cubic Laves phase SrPd2 | r2SCAN meta-GGA | crystallographic density Dx: 8.23 g/cm³ | energy relative to the most stable decomposition products: -63 meV per atom | cohesion energy: 3.99 eV/atom | density of states at the Fermi energy: 0.32 per eV per atom; vs experiment: density 8.474 g/cm³ (Cu2Mg type (C15))
BiNi2InO6 [R3, no. 146] | r2SCAN meta-GGA | crystallographic density Dx: 7.78 g/cm³ | energy relative to the most stable decomposition products: 50 meV per atom | cohesion energy: 4.37 eV/atom | density of states at the Fermi energy: 0.02 per eV per atom
Al2BiAs [I-42d, no. 122] | r2SCAN+rVV10 | crystallographic density Dx: 5.23 g/cm³ | energy relative to the most stable decomposition products: 44 meV per atom | cohesion energy: 3.53 eV/atom
InWO4 [Cmmm, no. 65] | r2SCAN meta-GGA | crystallographic density Dx: 8.31 g/cm³ | energy relative to the most stable decomposition products: 53 meV per atom | cohesion energy: 5.65 eV/atom
barium zinc niobate [P-3m1, no. 164] | r2SCAN meta-GGA | crystallographic density Dx: 6.49 g/cm³ | energy relative to the most stable decomposition products: -24 meV per atom | cohesion energy: 6.06 eV/atom; vs experiment: density 6.511 g/cm³ (1:2 ordered hexagonal perovskite, theoretical density from lattice parameters)
beryllium telluride [F-43m, no. 216] | r2SCAN+rVV10 | crystallographic density Dx: 5.06 g/cm³ | energy relative to the most stable decomposition products: -461 meV per atom | cohesion energy: 3.66 eV/atom; vs experiment: density 5.09 g/cm³ (zincblende, calculated density), cohesive energy 661 kJ/mol (heats of formation)
Cs2Ba(TeO3)2 [R-3m, no. 166] | r2SCAN meta-GGA | crystallographic density Dx: 4.83 g/cm³ | energy relative to the most stable decomposition products: 31 meV per atom | cohesion energy: 4.07 eV/atom
Sc3Ge [P42/n] | r2SCAN meta-GGA | crystallographic density Dx: 3.93 g/cm³ | energy relative to the most stable decomposition products: 41 meV per atom | cohesion energy: 4.56 eV/atom | density of states at the Fermi energy: 0.93 per eV per atom
Sc3FeC4 [Immm, no. 71] | r2SCAN meta-GGA | crystallographic density Dx: 4.42 g/cm³ | energy relative to the most stable decomposition products: -17 meV per atom | cohesion energy: 6.40 eV/atom | density of states at the Fermi energy: 0.25 per eV per atom
Sr2CaGe2N2 [P21/m, no. 11] | r2SCAN meta-GGA | crystallographic density Dx: 4.32 g/cm³ | energy relative to the most stable decomposition products: 22 meV per atom | cohesion energy: 4.12 eV/atom | density of states at the Fermi energy: 0.14 per eV per atom
Sr2Au5Zn5 [Cmmm] | r2SCAN meta-GGA | crystallographic density Dx: 10.43 g/cm³ | energy relative to the most stable decomposition products: 56 meV per atom | cohesion energy: 2.80 eV/atom | density of states at the Fermi energy: 0.38 per eV per atom
CoRu [Pmma, no. 51] | r2SCAN meta-GGA | crystallographic density Dx: 10.95 g/cm³ | energy relative to the most stable decomposition products: 183 meV per atom | cohesion energy: 5.33 eV/atom | density of states at the Fermi energy: 0.98 per eV per atom